Calculated properties

Q: What does GGA-PBEsol give for CoPt2Cu4 [Immm]?
A: The net magnetic moment μ is 0.29 μB per atom.

Task: estimate the rVV10 result for CrAlSe3 [P21/m] (remark: without LO-TO splitting).
Answer: highest Γ-point phonon frequency 390 1/cm

Q: What does HSE06+D3(BJ) give for Ta substituting for Re in Nb2WReSe8 [Pmm2] (1 in 4)?
A: The density of states within about 0.4 eV of the Fermi energy is 0.169 states/eV per atom and the largest single-site spin moment (m_max) is 0.549 μ_B.

Q: What does r2SCAN+D3(BJ)-ATM+SOC give for V(Zn)^{×} (site 1 of 3) in monoclinic CdHg2Zn3Te6 [Cm, No. 8] (relative to the pure elements, supercell of 36 atoms) (remark: doubtful: it includes the strain energy of another functional's geometry)?
A: The energy of formation is 2.22 eV.

Task: estimate the DD-r2SCANH result for Ca3SiN3 [R-3].
Answer: computed bandgap 1.27 eV

Q: What does GGA-PBEsol give for a (11-20)-oriented surface of rhombohedral chromium gallium carbide (Cr2GaC) [R-3m, No. 166] (5.7 Å thick layer)?
A: The mean nearest-neighbour (NN) spacing is 2.074 Å, the separation of the film's two opposite outermost atomic planes is 4.310 Å and the shortest nearest-neighbor distance is 1.880 Å.

Task: estimate the r2SCAN+D3(BJ) result for a (10-10)-oriented trigonal CsKNaP surface [P-3m1, No. 164] (4.5 Å thick layer).
Answer: IP 1.60 eV

Q: What does PET-OMat-S (machine-learned potential) give for rhombohedral WTi2Si2C5 [R3m, No. 160]?
A: The bulk modulus K is 183 GPa.